Calculated properties

Ge on In's site beside a vacancy of Se in free-standing monolayer InSe; hybrid DFT (HSE06) (remark: not checked against measurements); pairing energy (> 0 is attractive) for neutral defects 0.69 eV
scandium monosilicide (#63), V_Sc-V_Si divacancy; DFT (PBEsol) (remark: not checked against measurements); pairing energy (> 0 is attractive) for Si vacancy and Sc vacancy 0.82 eV
aluminum (#225), bound pair of Al vacancies; DFT (PBEsol) (remark: not checked against measurements); pairing energy (> 0 is attractive) for 2 × Al vacancy 0.02 eV
Re_Mo–H_ad complex in free-standing monolayer 2H-MoSe$_2$; rev-vdW-DF2 (remark: the same atoms are lower as another defect; not checked against measurements); pairing energy (> 0 is attractive) for neutral defects 0.83 eV
Al$_3$Lu (#221), V_Al-V_Lu divacancy; DFT (PBEsol) (remark: not checked against measurements); pairing energy (> 0 is attractive) for Al vacancy and Lu vacancy -0.01 eV
Al3Ta (I4/mmm), Al on Ta's site paired with one Ta vacancy, D022 structure; RPBE (remark: not checked against measurements); pairing energy (> 0 is attractive) for Ta vacancy and Al on Ta's site 0.14 eV
Al$_3$Cu$_2$ (#164), V_Cu-V_Al divacancy; DFT (r2SCAN) (remark: not checked against measurements; its lowest form is 2 × Cu vacancy plus Cu on Al's site); pairing energy (> 0 is attractive) for 2 × Cu vacancy and Cu on Al's site 0.21 eV
cross-layer V_S–Cl_S complex in freestanding single-layer 2H-MoS$_2$; hybrid DFT (HSE06) (remark: not checked against measurements); pairing energy (> 0 is attractive) for neutral defects 0.66 eV
rhodium silicide (#62), Rh_Si-V_Si pair; RPBE (remark: not checked against measurements); pairing energy (> 0 is attractive) for Si vacancy and Rh on Si's site 0.50 eV
Re on Hf's site beside a vacancy of S in free-standing monolayer 1T-HfS2; r2SCAN+rVV10 (remark: not checked against measurements); pairing energy (> 0 is attractive) for neutral defects 0.84 eV
platinum dialuminide (#225), Pt_Al-V_Al pair; RPBE (remark: not checked against measurements; its lowest form is 2 × Al vacancy plus Pt interstitial); pairing energy (> 0 is attractive) for 2 × Al vacancy and Pt interstitial 0.58 eV
Al$_3$Zr$_4$ (#191), V_Zr-V_Al divacancy; DFT (PBEsol) (remark: not checked against measurements); pairing energy (> 0 is attractive) for Al vacancy and Zr vacancy 0.16 eV